DFT results

Crystal	Space group	Functional	Computed band gap [eV]
Ni2MnIrO8	No. 65	HSE06 hybrid DFT	0.00